{"formula": "the gas-phase abstraction Pt(CH3)2(cod) + Br → Pt(CH2)(CH3)(cod) + HBr", "case": "cod: 1,5-cyclooctadiene", "xc": "ωB97M-V//ωB97X-D3(BJ)", "remark": "this method missed its lab check on transition metals' reaction enthalpies", "reaction enthalpy at 298 K [kJ/mol]": 46.7, "Gibbs energy of reaction at 100 °C and 1 bar [kJ/mol]": 35.0, "Gibbs energy of reaction at 200 °C and 1 bar [kJ/mol]": 31.6, "Gibbs energy of reaction at 300 °C and 1 bar [kJ/mol]": 28.0, "Gibbs energy of reaction at 400 °C and 1 bar [kJ/mol]": 24.4}
{"formula": "single Ar atom inserted into amorphous Ta₃₆Si₁₄N₅₀", "case": "in one cell, at the most stable site, with nearby atoms N 2.55, N 2.57, N 2.80, N 2.81, Si 2.82, N 2.85, Si 2.89, Ta 3.05, Ta 3.14, Ta 3.25, Ta 3.41, Ta 3.55, Ta 3.74, Ta 3.88 Å away", "xc": "r2SCAN", "remark": "a learned potential made the glass", "Bader charge of Ar [e]": -0.08, "rough partial volume of Ar [Å³]": 11.9, "largest displacement of a host atom (one of N) [Å]": 0.50}
{"formula": "clean (110)-oriented InP surface", "case": "Si atom (in Cl5Si2; bonded to 2 Cl and Si, and to P of the surface) of reacted Si2Cl6 (split into Cl5Si2 (on P) and Cl (on In)), surface concentration Γ = 0.68 nm⁻²", "xc": "HSE06 ΔSCF on r2SCAN+rVV10 geometries", "remark": "its lab check passed, but had no case like this; other products may be lower", "core-level Si 2p3/2 binding energy (from the vacuum level of the adsorbate-free surface, calibrated to one measured line) [eV]": 107.17}
{"formula": "bixbyite In₂O₃", "case": "Mo–F defect pair (Mo_In–Fᵢ), lowest formation energy configuration for each q", "xc": "r2SCAN", "remark": "not checked against measurements", "relaxation volume (charge +1, Fermi level at the valence band top) [Å³]": 1.5, "relaxation volume (charge +1, Fermi level at the conduction band bottom) [Å³]": 6.9}
{"formula": "Al on Si's site with added H near the interface of nitrided SiO2 on the polar faces of 4H-SiC", "case": "nitrided SiO₂/4H-SiC interface 1 (Si face, (0001)), 5.8 Å into the 4H-SiC", "xc": "TASK", "remark": "one site in one model; a metastable level in HSE06; the same calculation in HSE06 missed its lab check", "transition level above valence band of 4H-SiC (-1/-2) [eV]": 1.40}
{"formula": "amorphous Al2O3 with 7.2 F per nm²", "case": "C atom (bonded to H, 2 C and Mg; C-C 1.40 to 1.43 Å, C-Mg 2.42 Å) of intact adsorbed MgCp2, coverage 0.90 per nm²", "xc": "r2SCAN on r2SCAN+rVV10 geometries", "remark": "one small patch, and a learned potential made the glass; the surface is metastable, as it has a lower form; partly dissociated, with a bond stretched by over 18%; a bond of the surface opens", "Bader charge of C (ground state) [e]": -0.23, "Bader charge of C (with the core hole, counting its charge) [e]": -1.34, "adsorbate's gain of Bader electrons with the core hole (which overstates the charge transfer)": 0.10}
{"formula": "an N vacancy near the interface of Si3N4 on the polar faces of GaN", "case": "0.8 Å into the GaN from interface 2, the N face, (000-1), of GaN against Si3N4, at a site bonded to 3 Ga + 1 Si", "xc": "HISS", "remark": "one site in one model; not converged with the cell's size; the same calculation in HSE06 missed its lab check", "transition level above valence band of GaN (+1/-1) [eV]": 2.64, "transition level above valence band of GaN (-1/-2) [eV]": 3.59, "transition level above valence band of GaN (-2/-3) [eV]": 3.74}
{"formula": "hexagonal La2O3", "sg": "P-3m1", "case": "Sb on La's site, net spin 1 μB at charge -1 and 0 μB at charge -2, in a metastable form at charge -1", "xc": "r2SCAN", "remark": "one charge is never the lowest (negative U); one vibration describes it poorly; such barriers missed their lab check, and real ones can be far lower", "classical capture barrier from the configuration-coordinate curves (electron capture at charge -1) [eV]": 0.02, "Marcus capture barrier (electron capture at charge -1) [eV]": 0.02}
{"formula": "Σ7(321)[1̄11] symmetric tilt GB of CsCl-type RuAl with P replacing Al", "case": "solute coverage 1.0 atoms/nm²", "xc": "r2SCAN", "shortest P-Ru distance [Å]": 2.31, "shortest P-Al distance [Å]": 2.71, "Bader charge of the P solute [e]": -0.30, "expansion normal to the boundary, relative to the clean one [Å]": -0.03}
{"formula": "amorphous SiO2 with 4.1 OH per nm²", "case": "C atom (in C4H10AlO; bonded to 3 H and C; one of 2 alike) of the adsorbed product of the step O-H* + AlMe2(OiPr) → O-AlMe(OiPr)* + CH4, coverage 0.69 per nm²", "xc": "HSE06 ΔSCF on r2SCAN+rVV10 geometries", "remark": "not checked against measurements; one small patch, and a learned potential made the glass; the surface is metastable, as it has a lower form; the product may have lower forms", "core-level C 1s binding-energy shift (relative to C bonded to 3 H and C in gaseous AlMe2(OiPr)) [eV]": -0.18}
{"formula": "amorphous In-Ga-Zn oxide (In:Ga:Zn = 5:1:6)", "case": "O atom (neighbours In at 2.06 Å (which has 6 O), In at 2.08 Å (5 O), In at 2.14 Å (6 O); 3.62 Å from the defect) at an O vacancy (charge 0; the missing O was bonded to 4 Zn; nearest metals Zn at 1.5 Å, Zn at 1.6 Å, Zn at 1.7 Å, Zn at 2.9 Å and Zn at 3.2 Å)", "xc": "LAK with a full core hole on r2SCAN geometries", "remark": "such values missed their lab check; a learned potential made the glass", "shift of the onset of the O K-edge absorption (relative to the same atom without the defect) [eV]": -0.40, "shift of the centroid of the O K-edge absorption (relative to the same atom without the defect) [eV]": 0.13}
{"formula": "gas-phase dissociative electron attachment e⁻ + Co(C2Me2)(CO)2(NO) → Co(C2Me2)(CO)(NO)⁻ + CO", "case": "C2Me2: 2-butyne", "xc": "PBE0-D3(BJ)//ωB97X-D3(BJ)", "remark": "not checked against measurements; the double hybrid and the other functionals disagree", "thermochemical threshold energy at 0 K [eV]": 0.02}
{"formula": "B3 AlAs", "case": "Cr atom occupying an Al lattice site (CrAl), lowest formation energy configuration for each q", "xc": "HSE06", "remark": "not checked against measurements", "transition level above valence band (+1/0) [eV]": 0.35, "pressure coefficient of the transition level's height above the valence band (+1/0) [meV/GPa]": 6, "pressure coefficient of the transition level's depth below the conduction band (+1/0) [meV/GPa]": -27}
{"formula": "gaseous Ga2(C6H12NO)2(Me)4 in the saturated vapor over solid Ga2(C6H12NO)2(Me)4 (C6H12NO has SMILES CC([O-])=NC(C)(C)C)", "case": "molecular crystal, space group P-1, hypothetical packing copied from the Al analogue", "xc": "r2SCAN+rVV10//rev-vdW-DF2", "remark": "the same calculation in rev-vdW-DF2 missed its lab check on differences between like compounds; melting and decomposition are ignored; a free molecule has an imaginary mode", "mole fraction (at the temperature where the vapor pressure is 1 Torr)": 0.00027}
{"formula": "wurtzite GaN", "sg": "P63mc", "case": "Mg on Ga's site next to a vacancy of Ga, net spin 3 μB at charge -1 and 2 μB at charge -2", "xc": "HISS", "remark": "the spin is unsure; the pair isn't bound at some charges; such values missed their lab check", "vertical emission energy if radiative (electron capture at charge -1) [eV]": 1.23, "vertical photoionization energy (electron release from charge -2) [eV]": 2.64, "vertical emission energy if radiative (hole capture at charge -2) [eV]": 1.42, "vertical photoionization energy (hole release from charge -1) [eV]": 2.82}
{"formula": "Al₇BN₈", "sg": "#8", "case": "Ir atom occupying an Al lattice site (IrAl), at the 4b lattice site of an ordered alloy, with 4 nitrogen neighbours averaging 1.90 Å from the site, grown to favour this defect most, with iridium at a chemical potential of 0 eV and aluminum at -2.23 eV, taking the pure elements as zero", "xc": "r2SCAN with HSE06 band edges", "remark": "the host itself is unstable; the chemical potentials are unsure; not checked against measurements", "formation energy with Fermi level in mid gap [eV]": 4.80}
{"formula": "HfO₂ (hafnium oxide)", "sg": "#29", "case": "O–O defect pair (Oᵢ–Oᵢ), charge +2, at a 3-fold site of O, C1 symmetry, local vibrational mode: the 3rd highest of 3, mainly a stretch of O-O", "xc": "RPBE at r2SCAN's lattice", "remark": "its lab check passed, but had no case like this", "harmonic wavenumber [cm-1]": 795}
{"formula": "prereaction complex for the ligand exchange InHCl₂(g) + BH₃(g) → InH₂Cl(g) + BH₂Cl(g)", "case": "spin multiplicity 1", "xc": "ωB97X-D3(BJ)", "entropy at 298 K and 1 bar relative to the separated reactants [J/(mol K)]": -142.2, "In-B distance (additional bond between the two reactants) [Å]": 2.32, "In-B Mayer bond order (additional bond between the two reactants)": 0.40, "H-B distance (additional bond between the two reactants) [Å]": 1.29, "H-B Mayer bond order (additional bond between the two reactants)": 0.59, "total Hirshfeld charge on the first reactant's atoms [e]": 0.20}
{"formula": "the reaction Mo((CH3)3CN)2(N(CH3)2)2* → Mo((CH3)3CN)2(CH3NCH2)(N(CH3)2)* + H* on Mo(321) precovered with 5.4 CH3 per nm²", "case": "1.67 nm² cell", "xc": "r2SCAN+rVV10//rev-vdW-DF2", "remark": "the same calculation in rev-vdW-DF2 missed its lab check on clean surfaces' barriers; the barrier may be far too high, as the path may not begin at the reactant's lowest pose; the layer rearranges into a higher form than its reference, and a lower one may exist; the search may have missed a lower arrangement of the layer; the clean surface's value is doubtful", "energy of the transition state less that on the clean surface, both relative to the gas [eV]": 3.69}
{"formula": "amorphous SrTiO3", "case": "reaction Ti-O + NH3 → Ti-NH2 + H-O of one molecule with one Ti-O bond, at one 1.78 Å bond picked as typical, with the attacked Ti bonded to 4 O, and the leaving O to 1 Ti and 3 Sr at angles of 99°, 108° and 133° to the bond", "xc": "PBE0-D3(BJ) on r2SCAN+rVV10 geometries", "remark": "barely checked against measurements; a learned potential made the glass; other bonds change too; probably about 0.2 eV too low, to judge by coupled cluster on molecules; the search is unsure in glasses with a metal; the attacked bond doesn't fully break", "transition-state energy (relative to the free gas and the empty glass) [eV]": 1.72}
{"formula": "monolayer of WSe2", "case": "one impact of a neutral 25 eV Kr atom, incident along the normal, aimed at a point 0.1 Å from the highest W atom, on a line that passes 1.84 Å from Se at the top and 1.87 Å from Se at the top, slab at 0 K, at the moment of the greatest force on the projectile", "xc": "PBEsol on r2SCAN geometries", "remark": "not checked against measurements; one trajectory, not a mean", "potential energy (relative to the slab at rest and the projectile far away) [eV]": 13.41}
{"formula": "In-Ga-Zn oxide (amorphous, 2:3:1 metal atomic ratio)", "case": "Zn atom (bonded to 4 O; 2.49 Å from the defect) at an O vacancy (charge +2; the missing O was bonded to 2 Ga and 1 Zn; nearest metals Ga at 1.7 Å, Ga at 2.3 Å, Zn at 2.5 Å, Ga at 3.4 Å and Zn at 3.7 Å)", "xc": "LAK on r2SCAN geometries", "remark": "such values missed their lab check; a learned potential made the glass; includes a lasting rearrangement of the glass", "quadrupole coupling C_Q of ⁶⁷Zn [MHz]": -22.0}
{"formula": "greenockite (CdS)", "case": "Mn interstitial (Mnᵢ), each chemical potential set to the energy per atom of the pure element", "xc": "rev-vdW-DF2 with HSE06 band edges", "remark": "a lower state may be missing; not checked against measurements", "formation energy with Fermi level in mid gap [eV]": 0.81, "most stable charge with Fermi level in mid gap [e]": 2}
{"formula": "HfZrO₄ (hafnium zirconium oxide)", "sg": "#7", "case": "W–vacancy defect pair (WHf–VO), ordered alloy, ground-state structure in each charge state", "xc": "DD-r2SCAN", "remark": "not checked against measurements", "relaxation volume (charge +4, Fermi level at the valence band top) [Å³]": 0.4, "relaxation volume (charge +4, Fermi level at the conduction band bottom) [Å³]": 9.0, "slope of the formation energy with tensile biaxial strain in the (001) plane (charge +4, Fermi level at the valence band top) [meV/%]": -104, "slope of the formation energy with tensile strain under uniaxial stress along [100] (charge +4, Fermi level at the valence band top) [meV/%]": -109}
{"formula": "P substituting for Al at the coincidence interface of Al3Sc(111) with N-terminated wurtzite AlN(000-1)", "case": "one solute atom per 1.16 nm², matched at 4:13 surface cells, rotated by 13.9°, AlN strained by 3.2% and 3.2%", "xc": "PBEsol", "remark": "the same calculation in r2SCAN missed its lab check; an idealized interface, with no sites tried inside the AlN; the fracture surfaces are metastable; the conductor would break within itself first", "Rice-Wang change in the work of separation per solute atom (negative if embrittling) (solute on the Al3Sc fracture surface) [eV]": -0.98}
{"formula": "an O vacancy with 2 N in place of 2 O beside it near the interface of orthorhombic Hf0.5Zr0.5O2(100) on amorphous Al2O3", "case": "0.7 Å into the amorphous Al2O3 from interface 1", "xc": "r2SCAN", "remark": "one site in one model; shallow levels aren't counted", "stable charge with the Fermi level at the VBM of orthorhombic Hf0.5Zr0.5O2 [e]": 2, "stable charge with the Fermi level at the CBM of orthorhombic Hf0.5Zr0.5O2 [e]": 0.00}
{"formula": "amorphous gallium-zinc oxide (1:5 Ga:Zn)", "case": "O atom (bonded to 4 Zn; 3.84 Å from the defect) at an O vacancy (charge +2; the missing O was bonded to 4 Zn; nearest metals Zn at 2.3 Å, Zn at 2.4 Å, Zn at 2.6 Å, Zn at 3.3 Å and Zn at 3.4 Å)", "xc": "HSE06 on r2SCAN geometries", "remark": "such values missed their lab check; a learned potential made the glass", "quadrupole coupling C_Q of ¹⁷O [MHz]": -1.70}
{"formula": "reaction SiH3CH3* → CH3* + SiH3* on Si-terminated CoSi2(111) precovered with 1.3 iPr-amd per nm²", "case": "1.49 nm² cell, iPr-amd: N,N'-diisopropylacetamidinate", "xc": "rev-vdW-DF2", "remark": "not checked against measurements", "reaction energy (each species adsorbed separately) [eV]": -0.49}
{"formula": "PtAl2", "sg": "Fm-3m", "case": "Ar migration by the interstitial mechanism, at rest Ar takes a site of Pt and pushes that atom out, at the highest saddle for diffusion in three dimensions, Ar next to 2 Pt and 4 Al, host Al displaced off the lattice sites", "xc": "r2SCAN", "remark": "rough, from a coarse k-mesh", "relaxation volume [Å³]": 22.0}
{"formula": "intermetallic Al₃Sc", "sg": "#221", "case": "randomly distributed Ga_Al substitutional defects, c = 5.8/100 per lattice site, or 8% relative to Al sites only", "xc": "PBEsol", "typical distance from Ga to the nearest Ga [Å]": 3.31, "typical distance from Ga to the nearest Sc [Å]": 2.85, "typical distance from Ga to the nearest Al [Å]": 2.87, "typical distance from Sc to the nearest Sc [Å]": 4.04, "typical distance from Sc to the nearest Al [Å]": 2.87, "typical distance from Al to the nearest Al [Å]": 2.87}
{"formula": "amorphous indium-zinc oxide (1:5 In:Zn)", "case": "O atom (bonded to 2 In and 2 Zn; 3.12 Å from the defect) at an O vacancy (charge +2; the missing O was bonded to 2 In and 2 Zn; nearest metals In at 2.2 Å, Zn at 2.2 Å, In at 2.4 Å, Zn at 2.5 Å and Zn at 3.2 Å)", "xc": "LAK on r2SCAN geometries", "remark": "such values missed their lab check; a learned potential made the glass; the structure isn't a minimum in HSE06", "quadrupole coupling C_Q of ¹⁷O [MHz]": 2.16}
{"formula": "aqueous half-reaction [TeOF3(OH)2]⁻ + 2 H⁺ + 2 e⁻ ⇌ [TeF3(OH)2]⁻ + H2O", "xc": "ωB97M-V/C-PCM//B3LYP-D4 with no outer waters", "remark": "the same calculation in ωB97M-V/SMD missed its lab check", "standard reduction potential vs SHE [V]": 1.17}